crystal	space group	case	theory	remark	areal ballistic conductance for transport normal to the (111) plane [×10¹⁵ S/m²]	average Sharvin conductance per unit area over all plane orientations [×10¹⁵ S/m²]
Ni$_{3}$Sn	Pmmn	with lattice parameters ordered a < b	LAK	not checked against measurements	0.743	0.732